Task: estimate the r²SCAN+rVV10 result for CuS6Br2 (P-1, no. 2).
Answer: electron effective mass me* at 16° from c 6.0 m_e, me* at 32° from the (100) plane normal 15 m_e and electron effective mass at 8° from [110] 21 m_e

Q: What does r2SCAN give for KIn(SeO4)2 (R-3)?
A: The electron effective mass in the ab plane is 0.50 m_e and the electron effective mass along c is 0.72 m_e.